DFT results

formula	space group	case	theory	remark	result
hexagonal CdO	P63mc	electron transport	r2SCAN + SOC	The undoped crystal's own electrons and holes change the coefficient by 10 μV/K or more up to 10¹⁸ per cm³ at 300 K, up to 10¹⁹ at 600 K and up to 10¹⁹ at 900 K, and the second set's often at heavier doping and lower temperature too. Those values hang on the gap, and on giving electrons and holes the same relaxation time. r2SCAN usually makes a gap too narrow. HSE06 gives these bands a gap of 1.03 eV	absolute Seebeck coefficient S(T = 600 K) at doping level N = 1e+18 cm⁻³ -106 μV/K; absolute Seebeck coefficient S(T = 600 K) at doping level N = 1e+19 cm⁻³ -101 μV/K
W3MoSe4S4	P3m1	holes	r2SCAN + SOC	The undoped crystal's own electrons and holes change the coefficient by 10 μV/K or more up to 10¹⁹ per cm³ at 900 K, and the second set's often at heavier doping and lower temperature too. Those values hang on the gap, and on giving electrons and holes the same relaxation time. r2SCAN usually makes a gap too narrow. HSE06 gives these bands a gap of 0.96 eV	absolute Seebeck coefficient S(T = 600 K) at doping level N = 1e+18 cm⁻³ 516 μV/K; absolute Seebeck coefficient S(T = 600 K) at doping level N = 1e+19 cm⁻³ 328 μV/K; absolute Seebeck coefficient S(T = 600 K) at doping level N = 1e+20 cm⁻³ 158 μV/K; absolute Seebeck coefficient S(T = 600 K) at doping level N = 1e+21 cm⁻³ 67 μV/K
rhombohedral Ta2W2O11	R-3m	electron transport	r2SCAN + SOC	-	absolute Seebeck coefficient S(T = 600 K) at doping level N = 1e+18 cm⁻³ -566 μV/K; absolute Seebeck coefficient S(T = 600 K) at doping level N = 1e+19 cm⁻³ -370 μV/K; absolute Seebeck coefficient S(T = 600 K) at doping level N = 1e+20 cm⁻³ -187 μV/K; absolute Seebeck coefficient S(T = 600 K) at doping level N = 1e+21 cm⁻³ -86 μV/K
Ba2OBr2	Ibam	holes	r2SCAN + SOC	-	absolute Seebeck coefficient S(T = 600 K) at doping level N = 1e+18 cm⁻³ 782 μV/K; absolute Seebeck coefficient S(T = 600 K) at doping level N = 1e+19 cm⁻³ 584 μV/K; absolute Seebeck coefficient S(T = 600 K) at doping level N = 1e+20 cm⁻³ 386 μV/K; absolute Seebeck coefficient S(T = 600 K) at doping level N = 1e+21 cm⁻³ 196 μV/K